RPBE on rescaled r2SCAN geometries run on an extra C atom in amorphous Ti42C17N41, mean over cells, without zero-point energy (remark: not checked against measurements; the glass itself settled at a site, which makes this unsure; a most stable site has a host atom moved to another place, and a lower one may have been missed; a learned potential made the glass) finished: solution energy at the most stable site (per atom, from diamond) = 0.18 eV
DFT (r2SCAN) run on excess fluorine atom in a-Ta₄N, not ZPE-corrected, lowest-energy site of one cell, surrounding Ta atoms at 2.04, 2.35 and 2.40 Å (remark: not checked against measurements; a learned potential made the glass) finished: solution energy at the most stable site (per atom, from F2 gas) = -3.53 eV
RPBE on rescaled r2SCAN geometries run on excess hydrogen atom in a-Cu₆₀Zr₄₀, mean of the supercells, without zero-point correction (remark: the same calculation in r2SCAN missed its lab check on diffusion barriers; a learned potential made the glass) finished: solution energy at the most stable site (per atom, from H2 gas) = -0.67 eV
DFT (r2SCAN) run on an extra Cl atom in amorphous Al60Ti40, in one cell, at the most stable site, with nearby atoms Ti 2.34, Ti 2.34, Ti 2.45, Ti 2.63, Al 2.66 Å away, without zero-point energy (remark: not checked against measurements; a most stable site has a host atom moved to another place, and a lower one may have been missed; a learned potential made the glass) finished: solution energy at the most stable site (per atom, from Cl2 gas) = -0.62 eV
DFT (r2SCAN) run on excess fluorine atom in a-Ru₃₇Ta₃₇N₂₆, not ZPE-corrected, lowest-energy site of one cell, surrounding Ta atoms at 2.16, 2.19 and 2.59 Å (remark: not checked against measurements; a most stable site has a host atom moved to another place, and a lower one may have been missed; a learned potential made the glass) finished: solution energy at the most stable site (per atom, from F2 gas) = -3.36 eV
RPBE on rescaled r2SCAN geometries run on an extra Ar atom in amorphous TiSi, in one cell, at the most stable site, with nearby atoms Ti 2.50, Ti 2.67, Si 3.13 Å away, without zero-point energy (remark: not checked against measurements; a site's energy may be too low, if the glass itself settled; a most stable site has a host atom moved to another place, and a lower one may have been missed; a learned potential made the glass) finished: solution energy at the most stable site (per atom, from Ar gas) = 4.43 eV
PBEsol on rescaled r2SCAN geometries run on excess chlorine atom in a-Ta₅₀Si₂₀N₃₀, one simulation cell, energetically preferred site, four Ta atoms at 2.46, 2.50, 2.51 and 2.57 Å, ZPE neglected (remark: not checked against measurements; the glass itself settled at a site, which makes this unsure; a learned potential made the glass) finished: solution energy at the most stable site (per atom, from Cl2 gas) = -0.47 eV
DFT (r2SCAN) run on an extra H atom in amorphous Ru37Ta37N26, in one cell, at the most stable site, with nearby atoms Ta 1.88, Ta 2.00, N 2.40 Å away, without zero-point energy (remark: not checked against measurements; a learned potential made the glass) finished: solution energy at the most stable site (per atom, from H2 gas) = -0.44 eV
RPBE on rescaled r2SCAN geometries run on excess argon atom in a-MoN, in one cell, at the most stable site, with nearby atoms N 2.45, N 2.64, Mo 2.68, N 2.71, Mo 2.72, N 2.79, Mo 3.03, Mo 3.08, Mo 3.14, Mo 3.35, Mo 3.37, Mo 3.42 Å away, without zero-point energy (remark: not checked against measurements; a site's energy may be too low, if the glass itself settled; a most stable site has a host atom moved to another place, and a lower one may have been missed; a learned potential made the glass) finished: solution energy at the most stable site (per atom, from Ar gas) = 4.51 eV
DFT (r2SCAN) run on excess bromine atom in a-Ru₅₀Ta₅₀, mean of the supercells, without zero-point correction (remark: not checked against measurements; a site's energy may be too low, if the glass itself settled; a most stable site has a host atom moved to another place, and a lower one may have been missed; a learned potential made the glass) finished: solution energy at the most stable site (per atom, from Br2 gas) = 1.65 eV
PBEsol on rescaled r2SCAN geometries run on excess chlorine atom in a-Ta₅₀C₂₅N₂₅, in one cell, at the most stable site, with nearby atoms Ta 2.40, Ta 2.44, C 2.56, Ta 2.63, C 2.75 Å away, without zero-point energy (remark: not checked against measurements; the glass itself settled at a site, which makes this unsure; a most stable site has a host atom moved to another place, and a lower one may have been missed; a learned potential made the glass) finished: solution energy at the most stable site (per atom, from Cl2 gas) = -1.14 eV
RPBE on rescaled r2SCAN geometries run on an extra S atom in amorphous WSi2, in one cell, at the most stable site, with nearby atoms Si 2.19, Si 2.36, Si 2.36, W 2.47 Å away, without zero-point energy (remark: not checked against measurements; a most stable site has a host atom moved to another place, and a lower one may have been missed; a learned potential made the glass) finished: solution energy at the most stable site (per atom, from triplet S2 gas) = -0.64 eV
RPBE on rescaled r2SCAN geometries run on excess nitrogen atom in a-W₆₄B₂₀N₁₆, one cell, lowest-energy site, 5 × W at 2.00, 2.05, 2.12, 2.13, 2.23 Å, zero-point energy not included (remark: not checked against measurements; a learned potential made the glass) finished: solution energy at the most stable site (per atom, from N2 gas) = -0.41 eV
PBEsol on rescaled r2SCAN geometries run on an extra B atom in amorphous Ti37Al27C36, mean over cells, without zero-point energy (remark: not checked against measurements; a most stable site has a host atom moved to another place, and a lower one may have been missed; a learned potential made the glass) finished: solution energy at the most stable site (per atom, from α-rhombohedral B) = -0.95 eV
DFT (r2SCAN) run on excess nitrogen atom in a-Ru₃₇Ta₃₇N₂₆, mean of the supercells, without zero-point correction (remark: not checked against measurements; a learned potential made the glass) finished: solution energy at the most stable site (per atom, from N2 gas) = -1.27 eV
RPBE on rescaled r2SCAN geometries run on excess sulfur atom in a-WN, mean of the supercells, without zero-point correction (remark: not checked against measurements; the glass itself settled at a site, which makes this unsure; a most stable site has a host atom moved to another place, and a lower one may have been missed; a learned potential made the glass) finished: solution energy at the most stable site (per atom, from triplet S2 gas) = -0.68 eV